Calculated properties

At the HSE06 ΔSCF on r2SCAN+rVV10 geometries level, an N atom (in a molecule with no bond to the surface; bonded to 2 C and Hf; accepting an H bond from O; one of 3 alike) of intact adsorbed HfCp(NMe2)3 on OH-terminated α-cristobalite SiO<sub>2</sub>(101) bearing 4.9 single Si–OH groups per square nanometer (at a coverage of 0.61/nm²) (remark: not checked against measurements) shows a N 1s binding-energy shift relative to gas-phase HfCp(NMe2)3 (N bonded to 2 C and Hf), averaged over 3 atoms of this kind of 0.78 eV.
At the r2SCAN ΔSCF on r2SCAN+rVV10 geometries level, an N atom (bonded to 2 C and Sn, and to Si of the surface; one of 2 alike) of intact adsorbed Sn(NMe2)4 on bare β-Si3N4(0001) (coverage 0.67 per nm²) (remark: not checked against measurements; the surface is metastable, as it has a lower form) shows a ΔBE(N 1s) relative to N bound to 2 C and Sn in TDMASn vapor of 1.66 eV, an initial-state component of the N 1s chemical shift with respect to N with one Sn and 2 C neighbours in tetrakis(dimethylamido)tin(IV) vapour of 2.89 eV and a final-state (screening) part of the N 1s shift relative to N bonded to 2 C and Sn in gaseous Sn(NMe2)4 of -1.23 eV.
According to HSE06 ΔSCF on r2SCAN geometries, substitutional Zr on the Hf site complexed with N at an interstitial site in monoclinic HfO<sub>2</sub> (charge +1, atom: N with 2 O at 1.46 to 1.51 Å, 1 Zr at 2.16 Å and 1 Hf at 2.45 Å, part of the defect) (remark: such values missed their lab check) has a N 1s binding energy minus that of nitrogen substituting for oxygen in charge state -1 of 5.74 eV.